First-principles data

Formula & Symmetry & Case & Method & Result \\
\hline
AgCNSe & Pnnm, orthorhombic & lattice fixed to that of AgCNS & PBEsol & hole mass (harmonic mean over directions) 0.608 m_e; median energy of the optical transitions 5.377 eV \\
PtSrP$_6$ & C2/m, monoclinic & - & r2SCAN & hole mass (harmonic mean over directions) 0.387 m_e \\